Calculated properties

According to r2SCAN+rVV10, one In atom on suspended single-layer 1H-WSe2 with one O substituting for Se on the upper side (at the energy maximum along the penetration reaction coordinate) has a height above the sheet's mid-plane of -1.12 Å, a Bader charge of In of 0.72 e, a Hirshfeld moment of In of 0.07 μB, a net spin moment of 1 μB, a shortest In-Se distance of 2.38 Å and a shortest In-W distance of 2.60 Å.
According to DFT-HSE06, Os on Zr's site in monoclinic ZrO2 (space group P21/c) (net spin 1 μB at charge +3 and 2 μB at charge +2) (remark: the host also self-traps holes; such energies were too low in their lab check) has a vertical photoionization energy (hole release from charge +3) of 1.59 eV.
According to RPBE//r2SCAN+rVV10, the reaction BH3(g) → BH2* + H* (dissociative adsorption) at the two atoms of one dimer (bare Si and bare Si) on clean Si(001)-(2×1) with one subsurface Sb atom just below the reaction site (2.36 nm² slab cell) (remark: r2SCAN+rVV10 missed its lab check on barriers; a barrierless path may exist) has an activation barrier (from the adsorbed state) of 0.09 eV, a transition-state energy (relative to the separated reactants) of -1.37 eV and a reverse barrier of 0.03 eV.
At the DFT-r2SCAN level, a Zn atom (bonded to 4 O; 2.64 Å from the defect) at interstitial H (charge -1; as H on metal; nearest metals Zn at 1.6 Å, Zn at 1.7 Å, Zn at 2.6 Å, Zn at 2.6 Å and Zn at 2.8 Å) in amorphous indium-zinc oxide (1:3 In:Zn) (remark: not checked against measurements; a learned potential made the glass; usually not the lowest form at this charge; includes a lasting rearrangement of the glass; without the cell's charged background, about 0.2 eV higher per unit of positive charge; with the core hole its sign may differ) shows an initial-state Zn 1s binding-energy shift (relative to its element's mean in the defect-free film) of 0.14 eV and an initial-state Zn 1s binding-energy shift (relative to the same atom without the defect) of 0.05 eV.
At the r2SCAN+rVV10 level, atomic O adsorbed on α-quartz SiO2(10-10) with 7.6 vicinal silanols per nm² (adsorbate loading of 0.76 per nm²) (remark: this method missed its lab check; at best metastable, as a reacted form is lower in r2SCAN+rVV10; a bond of the surface opens) shows an adsorption energy (negative if bound) of -1.20 eV and an adsorption energy (against half a free O2 molecule) of 1.64 eV.
At the DFT-r2SCAN level, N on O's site in amorphous In-Ga oxide (In:Ga = 1:1) (charge +1, as N bonded to an O, with O bonded to Ga at 1.84 Å, and N bonded to Ga at 2.00 Å, In at 2.17 Å, In at 2.33 Å) (remark: a learned potential made the glass) shows a O-N bond length of 1.527 Å, a highest harmonic wavenumber of the defect's atoms, with the host held of 771 cm-1, a Bader charge of that O of -0.87 e and a Bader charge of that N of -0.93 e.
According to HSE06 + one-dimensional multiphonon theory, the F_O defect in ferroelectric orthorhombic HfO2 (O site with 3 Hf ligands, mean bond length 2.10 Å, net spin moment 0 μB when the charge is +1 and 1 μB when it is 0) (remark: one charge is never the lowest (negative U); from an extrapolated curve; near or past the s-wave limit, so it only shows fast capture; such values missed their lab check badly, and real capture can be far faster) has a direct multiphonon capture cross-section at 300 K (electron capture at charge +1) of 1.3e-14 cm², a direct multiphonon capture cross-section at 150 K (electron capture at charge +1) of 1e-14 cm², a direct multiphonon capture cross-section at 450 K (electron capture at charge +1) of 1.4e-14 cm², a direct multiphonon capture coefficient at 300 K (electron capture at charge +1) of 1.1e-07 cm³/s and an activation energy of the capture cross-section near 300 K (electron capture at charge +1) of 0.01 eV.
According to DFT-r2SCAN, hexagonal GaN (P63mc) with O substituting for 6.25% of the N atoms (2.7×10²¹ cm⁻³) (neutral dopants in a periodic supercell, undoped r2SCAN lattice parameters) (remark: the same calculation in HSE06 missed its lab check) has a change from spin-orbit coupling in the optical effective mass (undoped host with as many electrons in rigid bands) of 0.0 %.
According to transition-state theory on rev-vdW-DF2//r2SCAN+rVV10, the reaction [C5H7O2]* + Mo(PhEt)2 → [C5H7O2]Mo(PhEt)* + PhEt (Mo(PhEt)2 = bis(ethylbenzene)molybdenum) at a full inhibitor layer of acetylacetone (enol) (bound by Hacac → C5H7O2* + ½ H2; 2.7 per nm²) on pristine W(110) (1.48 nm² periodic slab, gas held at 10 Pa) (remark: not checked against measurements; from a constrained structure, not a true saddle; the constraint may raise the top; with estimated vibrations) has a log10 of the rate constant of the reaction from the adsorbed state in s⁻¹ (250 °C) of -21.0.
According to PBEsol on HSE06 geometries, the (F_C–v_Si) defect complex in 4H-SiC (space group #186) (4H polytype, charge -2, spin 1/2, on the hexagonal site of Si and the quasi-cubic site of C, about C1 symmetry, nucleus: Si with 4 C at 1.83 to 1.91 Å, 1.83 Å from the atom with the most spin) (remark: the isotropic part lacks core polarization) has an isotropic ²⁹Si hyperfine coupling a of 20.9 MHz and an axial ²⁹Si hyperfine coupling b (A∥ = a + 2b) of 0.34 MHz.
According to one-shot HSE06 on r2SCAN+rVV10 orbitals and geometries, an unsupported ultrathin film of rutile-phase TiO2 (P42/mnm) consisting of 6 cation planes parallel to (101) (2×1 cell, with 1 × (O replaced by 2 F) on each face per 50 Å² cell) (remark: not checked against measurements; one-shot gaps come out too wide in this compound; the k-mesh can miss a band edge) has an electron affinity (mean of both faces) of 4.42 eV and a computed band gap (counting any surface states) of 4.01 eV.
At the r2SCAN+rVV10 level, monoclinic (P21/c) ZrO2 with Ca on 3.12% of the cation sites and compensating vacancies on 1.56% of the O sites (clamped to the polar phase's (001) plane at -3% biaxial strain, in its own lowest orientation, one quasi-random Zr31CaO63 cell) shows a mean Born effective charge of Ca of 2.60 e, a mean Born effective charge of Zr of 5.29 e and a mean Born effective charge of O of -2.64 e.
At the DFT-r2SCAN level, interstitial O in amorphous InGaZnO4 (at a site where it rests at charge 0 as a peroxide ion, with O bonded to Ga at 2.05 Å, and O bonded to In at 2.15 Å, In at 2.21 Å, In at 2.65 Å, Fermi level at the conduction band minimum, against ½O2) (remark: a learned potential made the glass; not checked against measurements, and a related check on crystals missed; one site in one model) shows a formation energy (charge 0) of 0.86 eV and a formation energy (charge -2) of -0.33 eV.
According to HSE06 on r2SCAN geometries, an In atom (bonded to 6 O; 3.58 Å from the defect) at an O vacancy holding one H (charge +1; as H on metal; the missing O was bonded to 1 In and 2 Zn; nearest metals Zn at 1.9 Å, In at 2.0 Å, Zn at 2.0 Å, In at 3.2 Å and Zn at 3.3 Å) in amorphous In-Zn oxide (In:Zn = 1:2) (remark: such values missed their lab check, which had only other elements; a learned potential made the glass) has a quadrupole coupling C_Q of ¹¹⁵In of 137 MHz.
At the scalar-relativistic r2SCAN level, a free pair of neutral cobalt and iridium atoms (lowest electronic state found, head-on collision, vs. center-of-mass energy) (remark: not checked against measurements; r2SCAN's free Co atom has a configuration that isn't the lowest in CCSD(T); lacks spin-orbit coupling, which matters here) shows a distance of closest approach (at 1 eV) of 1.665 Å, a distance of closest approach (at 3 eV) of 1.604 Å, a distance of closest approach (at 10 eV) of 1.471 Å, a distance of closest approach (at 30 eV) of 1.289 Å and a distance of closest approach (at 100 eV) of 1.063 Å.
According to r2SCAN+rVV10, CaHfO3 crystallized in a perovskite lattice ((001) epitaxial film at a biaxial misfit strain of +1%, P21/m phase) (remark: not checked against measurements) has an effective coordination number of Hf of 6, a largest displacement of Hf from its ideal site of 0.00 Å and a largest displacement of O from its ideal site of 0.61 Å.